Simulation summary

Crystal & System & Functional & Remark & Result \\
\hline
monoclinic (P21/c) ZrO2 with uncompensated vacancies on 3.12% of the O sites & clamped to the polar phase's (111) plane at 0% biaxial strain, in its own lowest orientation, Zr32O62 cell & r²SCAN+rVV10 & the monoclinic phase is strongly distorted & cell volume per cation 35.32 Å^3; average biaxial film stress σ$_f$ (compressive negative) 3.4 GPa \\
Si-doped wurtzite Al$_{0.67}$Sc$_{0.33}$N with Si on 12.5% of cation sites and charge-compensating vacancies on 4.17% of cation sites & zero stress, one Al$_{24}$Sc$_{16}$Si$_6$N$_{48}$ special quasirandom structure (SQS) & r²SCAN+rVV10 & - & cell volume per cation 22.71 Å^3; axial ratio 1.537; average internal parameter u 0.3973 \\
polar orthorhombic (Pca21) Hf0.5Zr0.5O2 & (111) film at +2% biaxial strain, one quasi-random Hf16Zr16O64 cell, uniform polarization reversal with the polar and spacer layers swapping roles & r²SCAN+rVV10 & another path to the same state is lower & volume per cation site at the transition state 35.89 Å^3; calculated E$_g$ (at the transition state) 5.08 eV \\
polar orthorhombic (Pca21) Hf0.5Zr0.5O2 with Y on 6.25% of the cation sites, Ce on 3.12% of the cation sites and compensating vacancies on 1.56% of the O sites & stress-free, one quasi-random Zr15Hf14Y2CeO63 cell, uniform polarization reversal with oxygen crossing the cation planes, through Pbcm & r²SCAN+rVV10 & - & volume per cation site at the transition state 33.46 Å^3; calculated E$_g$ (at the transition state) 1.94 eV \\
HfO$_2$ (polar orthorhombic, No. 29) doped with Sc on 3.12% of cation sites and F on 1.56% of anion sites & zero stress, one Hf$_{31}$ScO$_{63}$F special quasirandom structure (SQS) & r²SCAN+rVV10 & - & cell volume per cation 33.11 Å^3; average polar anion displacement relative to the fluorite structure 0.285 Å \\
ZB GaN containing 41.7% gadolinium (cation basis) & zero stress, one Ga$_{28}$Gd$_{20}$N$_{48}$ special quasirandom structure (SQS) & r²SCAN+rVV10 & - & cell volume per cation 28.00 Å^3 \\
polar orthorhombic ZrO$_2$ (space group 29) with cation-site Mg at 3.12% and compensating O vacancies on 1.56% of the O sublattice & (111) epitaxial film, -2% biaxial strain, alloy modeled by one Zr$_{31}$MgO$_{63}$ SQS & r²SCAN+rVV10 & - & cell volume per cation 33.17 Å^3; average polar anion displacement relative to the fluorite structure 0.286 Å; average biaxial film stress σ$_f$ (compressive negative) -7.5 GPa \\
wurtzite AlN with Mg on 25% of the cation sites and Ta on 12.5% of the cation sites & (0001) film at 0% biaxial strain, one quasi-random Al30Mg12Ta6N48 cell & r²SCAN+rVV10 & - & cell volume per cation 22.64 Å^3; axial ratio 1.570; average internal parameter u 0.3865; average biaxial film stress σ$_f$ (compressive negative) 0.0 GPa \\
wurtzite AlN with Nd on 16.7% of the cation sites & stress-free, one quasi-random Al40Nd8N48 cell & r²SCAN+rVV10 & - & cell volume per cation 23.39 Å^3; axial ratio 1.592; average internal parameter u 0.3835 \\
(Y,Si):ZrO$_2$, tetragonal P42/nmc, 6.25% Y plus 3.12% Si cation-site substitution with compensating vacancies on 1.56% of O sites & zero stress, one Zr$_{29}$Y$_2$SiO$_{63}$ special quasirandom structure (SQS) & r²SCAN+rVV10 & - & cell volume per cation 33.82 Å^3 \\
Er-doped wurtzite GaN with Er on 8.33% of cation sites & fully relaxed, one Ga$_{44}$Er$_4$N$_{48}$ SQS, uniform switching through the layered hexagonal (P6_3/mmc) structure & r²SCAN+rVV10 & 4f levels left out & volume per cation site at the transition state 22.99 Å^3; c/a at the transition state 1.399; calculated E$_g$ (at the transition state) 1.77 eV \\
polar orthorhombic (Pca21) HfO2 with Y on 6.25% of the cation sites and compensating vacancies on 1.56% of the O sites, with the dopants filling adjacent cation planes in turn, normal to the polar phase's b axis & stress-free, Hf30Y2O63 cell & r²SCAN+rVV10 & - & cell volume per cation 33.46 Å^3; average polar anion displacement relative to the fluorite structure 0.275 Å \\
polar orthorhombic (Pca21) ZrO2 with La on 12.5% of the cation sites and Ta on 12.5% of the cation sites & stress-free, one quasi-random Zr24La4Ta4O64 cell & r²SCAN+rVV10 & the polar phase is strongly distorted & cell volume per cation 35.55 Å^3; average polar anion displacement relative to the fluorite structure 0.170 Å \\
orthorhombic HfO$_2$ (Pbcn, nonpolar) doped with 12.5 cation% Sc and 6.25 anion% F & zero stress, one Hf$_{28}$Sc$_4$O$_{60}$F$_4$ special quasirandom structure (SQS) & r²SCAN+rVV10 & - & cell volume per cation 36.46 Å^3 \\
Zn$_{0.67}$Mg$_{0.33}$O in the NaCl (B1) structure with 4.17% yttrium on the metal sites and compensating metal vacancies on 2.08% of them & zero stress, one Zn$_{29}$Mg$_{16}$Y$_2$O$_{48}$ special quasirandom structure (SQS) & r²SCAN+rVV10 & - & cell volume per cation 19.40 Å^3 \\
Y-doped antipolar orthorhombic Pbca ZrO$_2$ with 6.25% Y on the cation sites and 1.56% charge-compensating O vacancies on the O sites & film constrained in plane to the (111) net of the polar phase, biaxially strained by -2%, own lowest-energy orientation, alloy modeled by one Zr$_{30}$Y$_2$O$_{63}$ SQS & r²SCAN+rVV10 & - & cell volume per cation 33.29 Å^3; average biaxial film stress σ$_f$ (compressive negative) -7.6 GPa \\
La-doped layered hexagonal AlN (8.33% of cation sites, layers held flat) & ε$_{xx}$ = ε$_{yy}$ = -1% referred to the wurtzite phase's (0001) plane, one SQS realization, Al$_{44}$La$_4$N$_{48}$ & r²SCAN+rVV10 & - & cell volume per cation 21.35 Å^3; axial ratio 1.581; average biaxial film stress σ$_f$ (compressive negative) -23.6 GPa \\
C-doped Pbcn HfO$_2$ (3.12 cat.% C) & zero stress, one Hf$_{31}$CO$_{64}$ special quasirandom structure (SQS) & r²SCAN+rVV10 & - & cell volume per cation 36.31 Å^3 \\
La-doped wurtzite GaN with La on 16.7% of cation sites & (0001) layer under equibiaxial strain of -3%, one Ga$_{40}$La$_8$N$_{48}$ special quasi-random cell, domain-wall-free polarity inversion through the h-BN-like layered structure & r²SCAN+rVV10 & - & volume per cation site at the transition state 27.30 Å^3; c/a at the transition state 1.900; calculated E$_g$ (at the transition state) 1.20 eV \\
AlN in the NaCl (B1) structure containing 16.7% lithium and 16.7% vanadium on the metal sites & zero stress, one Al$_{32}$Li$_8$V$_8$N$_{48}$ special quasirandom structure (SQS) & r²SCAN+rVV10 & - & cell volume per cation 16.79 Å^3 \\
Ce-doped tetragonal HfO$_2$ (P42/nmc) with 9.38% of the cation sites substituted & zero stress, one Hf$_{29}$Ce$_3$O$_{64}$ special quasirandom structure (SQS) & r²SCAN+rVV10 & - & cell volume per cation 33.59 Å^3 \\
rock salt Al0.83Sc0.17N with In on 8.33% of the cation sites & stress-free, one quasi-random Al36Sc8In4N48 cell & r²SCAN+rVV10 & - & cell volume per cation 18.34 Å^3 \\
layered hexagonal (held flat) AlN with Nd on 25% of the cation sites & stress-free, one quasi-random Al36Nd12N48 cell & r²SCAN+rVV10 & - & cell volume per cation 24.22 Å^3; axial ratio 1.303 \\
polar orthorhombic (Pca21) HfO2 with Al on 12.5% of the cation sites, Ce on 6.25% of the cation sites and compensating vacancies on 3.12% of the O sites & stress-free, one quasi-random Hf26Al4Ce2O62 cell, uniform polarization reversal with the polar and spacer layers swapping roles & r²SCAN+rVV10 & - & volume per cation site at the transition state 33.29 Å^3; calculated E$_g$ (at the transition state) 2.06 eV \\